{"compound": "Ra3Cr2Se6 (radium chromium selenide)", "space_group": "R-3c, rhombohedral", "method": "r²SCAN", "shear elastic modulus [GPa]": 26, "Young's modulus of elasticity [GPa]": 66}
{"compound": "Nb4AlC2 (niobium aluminum carbide)", "space_group": "Cmcm, orthorhombic", "method": "r²SCAN", "shear elastic modulus [GPa]": 114, "Young's modulus of elasticity [GPa]": 291}
{"compound": "VOF2", "space_group": "Cc, monoclinic", "method": "r²SCAN+U", "shear elastic modulus [GPa]": 39, "Young's modulus of elasticity [GPa]": 79}
{"compound": "intermetallic Fe3Co4Ga", "space_group": "P-4m2, tetragonal", "method": "r²SCAN", "shear elastic modulus [GPa]": 87, "Young's modulus of elasticity [GPa]": 225}
{"compound": "intermetallic Ir3Zn", "space_group": "Imm2, orthorhombic", "method": "r²SCAN", "shear elastic modulus [GPa]": 133, "Young's modulus of elasticity [GPa]": 347}
{"compound": "Y5BSe4", "space_group": "I4/m, tetragonal", "method": "r²SCAN", "shear elastic modulus [GPa]": 52, "Young's modulus of elasticity [GPa]": 128}
{"compound": "La3Pd7Ge4 (lanthanum palladium germanide)", "space_group": "C2/m, monoclinic", "method": "r²SCAN", "shear elastic modulus [GPa]": 40, "Young's modulus of elasticity [GPa]": 107}
{"compound": "MnCr2S4 (manganese chromium sulfide)", "space_group": "C2/m, monoclinic", "method": "r²SCAN", "shear elastic modulus [GPa]": 45, "Young's modulus of elasticity [GPa]": 112}
{"compound": "Sr3PuN4 (strontium plutonium nitride)", "space_group": "Fmm2, orthorhombic", "method": "r²SCAN", "shear elastic modulus [GPa]": 45, "Young's modulus of elasticity [GPa]": 114}
{"compound": "SrAg12", "space_group": "I4/mmm", "method": "r²SCAN", "shear elastic modulus [GPa]": 23, "Young's modulus of elasticity [GPa]": 63}
{"compound": "intermetallic K3In4Bi4", "space_group": "Immm, orthorhombic", "method": "r²SCAN+rVV10", "shear elastic modulus [GPa]": 7, "Young's modulus of elasticity [GPa]": 19}
{"compound": "Ag2BeGeSe4", "space_group": "I-4", "method": "r²SCAN", "shear elastic modulus [GPa]": 18, "Young's modulus of elasticity [GPa]": 50}
{"compound": "Sc5Sb2 (scandium antimonide)", "space_group": "Cmcm, orthorhombic", "method": "r²SCAN+rVV10", "shear elastic modulus [GPa]": 45, "Young's modulus of elasticity [GPa]": 113}
{"compound": "Ca2ZnAsN", "space_group": "P21/m, monoclinic", "method": "r²SCAN+rVV10", "shear elastic modulus [GPa]": 43, "Young's modulus of elasticity [GPa]": 106}
{"compound": "Heusler Co2TiGa", "method": "r²SCAN", "shear elastic modulus [GPa]": 110, "Young's modulus of elasticity [GPa]": 274}
{"compound": "CaBiSe2Br", "space_group": "C2/m, monoclinic", "method": "r²SCAN", "shear elastic modulus [GPa]": 14, "Young's modulus of elasticity [GPa]": 37}
{"compound": "InSiSe3", "space_group": "P-31m, trigonal", "method": "r²SCAN+rVV10", "shear elastic modulus [GPa]": 19, "Young's modulus of elasticity [GPa]": 47}
{"compound": "Li2MnTi3O8 (lithium manganese titanium oxide)", "space_group": "P31c, trigonal", "method": "r²SCAN+U", "shear elastic modulus [GPa]": 56, "Young's modulus of elasticity [GPa]": 146}
{"compound": "Bi4O7 (bismuth oxide)", "space_group": "P-1, triclinic", "method": "r²SCAN", "shear elastic modulus [GPa]": 41, "Young's modulus of elasticity [GPa]": 105}
{"compound": "Te3SeO8", "space_group": "P-1, triclinic", "method": "r²SCAN+rVV10", "shear elastic modulus [GPa]": 21, "Young's modulus of elasticity [GPa]": 55}
{"compound": "Ag2CdSiTe3Se", "space_group": "P1, triclinic", "method": "r²SCAN+rVV10", "shear elastic modulus [GPa]": 13, "Young's modulus of elasticity [GPa]": 36}
{"compound": "YTaGe (yttrium tantalum germanide)", "space_group": "P4/nmm, tetragonal", "method": "r²SCAN+rVV10", "shear elastic modulus [GPa]": 63, "Young's modulus of elasticity [GPa]": 160}
{"compound": "intermetallic Mg2MnFe3", "space_group": "P63/mmc, hexagonal", "method": "r²SCAN", "shear elastic modulus [GPa]": 54, "Young's modulus of elasticity [GPa]": 133}
{"compound": "Tl2HgSnS4 (thallium mercury tin sulfide)", "space_group": "I-42m, tetragonal", "method": "r²SCAN+rVV10", "shear elastic modulus [GPa]": 14, "Young's modulus of elasticity [GPa]": 37}
{"compound": "Ti3NbC (titanium niobium carbide)", "space_group": "C2/m, monoclinic", "method": "r²SCAN", "shear elastic modulus [GPa]": 60, "Young's modulus of elasticity [GPa]": 160}
{"compound": "zinc-blende CdS", "space_group": "F-43m, cubic", "experiment": "CdS (hexagonal, P63mc): shear modulus 15 GPa (polycrystal, 293 K), Young's modulus 42 GPa (293 K, polycrystal average from single-crystal data)", "method": "r²SCAN", "shear elastic modulus [GPa]": 17, "Young's modulus of elasticity [GPa]": 47}
{"compound": "CuCd2AlS4 (copper cadmium aluminum sulfide)", "space_group": "I-4, tetragonal", "method": "r²SCAN", "shear elastic modulus [GPa]": 25, "Young's modulus of elasticity [GPa]": 67}
{"compound": "LaSc2S4 (lanthanum scandium sulfide)", "space_group": "Cmcm, orthorhombic", "method": "r²SCAN", "shear elastic modulus [GPa]": 46, "Young's modulus of elasticity [GPa]": 117}
{"compound": "intermetallic Y2AgAl3", "space_group": "Cm, monoclinic", "method": "r²SCAN", "shear elastic modulus [GPa]": 53, "Young's modulus of elasticity [GPa]": 129}
{"compound": "intermetallic YPdIn", "space_group": "P-62m, hexagonal", "method": "r²SCAN", "shear elastic modulus [GPa]": 32, "Young's modulus of elasticity [GPa]": 86}
{"compound": "tetragonal TlInTe2", "space_group": "I4/mcm", "method": "r²SCAN+rVV10", "shear elastic modulus [GPa]": 16, "Young's modulus of elasticity [GPa]": 40}
{"compound": "HfS2I2", "space_group": "C2/m, monoclinic", "method": "r²SCAN+D4", "shear elastic modulus [GPa]": 10, "Young's modulus of elasticity [GPa]": 24}